DFT results

crystal  symmetry  case  theory  surface energy [J m⁻²]
Nb₅S₄ (101)  I4/m, No. 87  t_film = 9.3 Å  PET-MAD-S 1.6 (machine-learned potential)  1.5